{"formula": "K₃C₄S", "sg": "P3m1", "xc": "r2SCAN+rVV10", "lowest plasma energy E_p over electric-field directions [eV]": 0.05, "median-to-maximum ratio of the plasma frequencies along the three principal axes": 1, "flat-surface solar absorptance [%]": 65, "light transmittance τ_v of a layer of thickness 10 nm under daylight illumination [%]": 96, "Q_LSP (−ε′/ε″) at 1064 nm": 0.95, "power reflection coefficient at 1064 nm [%]": 64}
{"formula": "Ba₈Au₄AsP₃", "sg": "Pm3̄m", "case": "temperature: 600, bands: hse06, carriers: holes, doping: 19", "xc": "AMSET without the carriers' screening of phonons (r2SCAN's bands fitted to HSE06's, with spin-orbit coupling)", "μ_p at 600 K from AMSET [cm² V⁻¹ s⁻¹]": 42, "AMSET-calculated p-type mobility at 600 K along the axis with the second-highest mobility [cm² V⁻¹ s⁻¹]": 42, "ratio of POP to total scattering rate for holes in the pristine crystal at T = 600 K [%]": 93, "hole POP scattering rate at 600 K (undoped crystal) [per ps]": 95.6, "AMSET carrier mobility at a p-type doping level of 10¹⁹ cm⁻³ and T = 600 K [cm² V⁻¹ s⁻¹]": 39, "hole conductivity σ_p from AMSET (10¹⁹ holes/cm³, 600 K) [S/cm]": 63}
{"formula": "FeNi2", "sg": "I4/mmm", "xc": "DFT (r2SCAN)", "volumetric mass density [g/cc]": 8.78, "decomposition energy (negative if stable) [meV per atom]": 50, "cohesion energy [eV atom⁻¹]": 4.71, "D(E_F) [per eV per atom]": 0.61, "observed": "FeNi2 (awaruite, Pm-3m): density = 8.1 g/cm³ (natural mineral, specific gravity, minor Co, S and SiO2)"}
{"formula": "Li₂Th₂Si₃", "sg": "Cmcm", "xc": "DFT (LDA)", "TDDFT reflectance at 58.4 nm [%]": 2.3, "TDDFT reflectance at 30.4 nm [%]": 0.65, "inverse absorption coefficient α⁻¹ at 58.4 nm from time-dependent density functional theory [nm]": 20.4, "inverse absorption coefficient α⁻¹ at 30.4 nm from time-dependent density functional theory [nm]": 41.7}
{"formula": "4H-barium ruthenium trioxide (101̄2)", "sg": "P6₃/mmc", "xc": "DFT (r2SCAN)", "E_vac − E_F [eV]": 4.07}
{"formula": "Sr₂IrTeO₆", "sg": "C2/m", "xc": "DFT (r2SCAN)", "net magnetic moment μ [μ_B/atom]": 0.07}
{"formula": "TaZn₂Ga", "sg": "P4/mmm", "xc": "DFT (r2SCAN)", "shear modulus [GPa]": 90, "modulus of elasticity [GPa]": 225}
{"formula": "HgZn₃BeSe₅", "sg": "P1", "case": "carriers: electrons", "xc": "a thermal average over PBEsol's bands (fitted to HSE06's)", "m*_cond (electrons, HSE06 bands) [m0]": 0.158}
{"formula": "LaInBiSb", "sg": "C2/m", "xc": "r2SCAN+rVV10", "volumetric mass density [g/cc]": 7.99, "decomposition energy (negative if stable) [meV per atom]": 10, "cohesion energy [eV atom⁻¹]": 3.83, "D(E_F) [per eV per atom]": 0.28}
{"formula": "LiScPtSi", "sg": "F-43m", "xc": "Meep, on r2SCAN with the gap of HSE06", "WGP extinction ratio at 365 nm [dB]": 46.6, "TM transmittance of the wire-grid polarizer at 365 nm [%]": 61}
{"formula": "Al4GeC4", "sg": "P63mc", "xc": "DFT (r2SCAN)", "formation energy per atom [eV atom⁻¹]": 0.06}
{"formula": "NaCl-type gallium monotelluride (110)", "xc": "r2SCAN+rVV10", "E_surf [J m⁻²]": 0.46}
{"formula": "Fe₃CoSi₄", "sg": "P1", "xc": "DFT (r2SCAN)", "largest atom-resolved magnetic moment [Bohr magnetons]": 1.35, "net magnetization [T]": 0.42, "modulus of the electron spin polarization P(E_F) [%]": 50, "energy gain of the FM state over the most stable alternative spin configuration [meV per magnetic atom]": 14}
{"formula": "SrGa₂TiN₄", "sg": "P3₁21", "xc": "hybrid DFT (HSE06)", "calculated energy gap [eV]": 3.38}
{"formula": "BeAl₃As₃Te", "sg": "R3m", "xc": "DFT (r2SCAN)", "V/N [Å³/atom]": 22.9}
{"formula": "Zr₅Zn₄ (219)", "sg": "I4/mmm", "xc": "DFT (r2SCAN)", "E_surf [J m⁻²]": 1.86}
{"formula": "TiAuIn", "sg": "F4̄3m", "case": "temperature: 300", "xc": "Boltzmann equation in r2SCAN", "Tr(κ_L)/3 (r2SCAN, T = 300 K) [W/m-K]": 13.15, "300 K lattice thermal conductivity (LTC) in the lowest-κ direction from r2SCAN Boltzmann transport calculations [W/m-K]": 13.15, "ratio of largest to smallest principal lattice thermal conductivity at room temperature from the phonon Boltzmann equation at the r²SCAN level": 1.00, "r2SCAN BTE mode-averaged phonon linewidth normalized by frequency at room temperature [%]": 0.81, "relative coherence contribution to the lattice thermal conductivity at room temperature (BTE, r2SCAN) [%]": 0.60}
{"formula": "MgAl2SiO6", "sg": "R3", "case": "(10-11) surface", "xc": "DFT (r2SCAN)", "E_surf [J m⁻²]": 1.85}
{"formula": "SrLa₂Al₂O₇", "sg": "I4mm", "xc": "hybrid DFT (HSE06)", "V/N [Å³/atom]": 11.8}
{"formula": "GaMoO₄", "sg": "I4₁md", "xc": "Boltzmann equation in r2SCAN+U", "remark": "without scattering by spins", "κ_lat anisotropy ratio (max/min) at room temperature from BTE calculations using r2SCAN with a Hubbard U correction": 1.02, "lowest directional κ_L at room temperature (r²SCAN+U) [W/m-K]": 12.1, "directionally averaged κ_L at room temperature (BTE, r2SCAN+U) [W/m-K]": 12.16}
{"formula": "Li₅SbO₅", "sg": "C2/m", "xc": "PBE0", "net magnetic moment μ [μ_B/atom]": 0.00}
{"formula": "HoLuTcH₆", "sg": "F4̄3m", "xc": "DFT (r2SCAN)", "remark": "4f levels left out", "calculated energy gap [eV]": 0.00}
{"formula": "GaAlP2", "sg": "P-4m2", "xc": "hybrid DFT (HSE06)", "formation energy per atom [eV atom⁻¹]": -0.63}
{"formula": "Ge₄Se₃S", "sg": "P1̄", "xc": "r2SCAN+D4", "net magnetic moment μ [μ_B/atom]": 0.00}